We ran r2SCAN on a Zn atom (bonded to 4 O; 2.37 Å from the defect) at an O vacancy holding two H (charge +2; as one H on metal and a hydroxyl; the missing O was bonded to 1 In, 1 Ga and 1 Zn; nearest metals Ga at 1.8 Å, In at 2.4 Å, Zn at 2.5 Å, Zn at 3.0 Å and Ga at 3.6 Å) in amorphous form of InGaZnO4 (remark: such values missed their lab check; a learned potential made the glass; the sign means little, as η is near 1) and found that its ⁶⁷Zn NMR quadrupolar coupling parameter C_Q is -41.3 MHz and its EFG tensor asymmetry is 0.96.